compound & case & functional & remark & binding energy (positive if bound) relative to 2 separate atoms of interstitial H 5.2 Å into the β-Ga2O3 (Fermi level at mid-gap of β-Ga2O3) [eV] \\
\hline
O vacancy with 2 H atoms added near the interface between amorphous SiO$_{2}$ and β-Ga$_{2}$O$_{3}$($\bar{2}$01) & site 1.0 Å deep in the β-Ga$_{2}$O$_{3}$ layer from interface 1 & DFT (r2SCAN) & one site in one model; the passivant doesn't stay bonded at the defect; its depth differs with its charge; not checked against measurements & 0.96 \\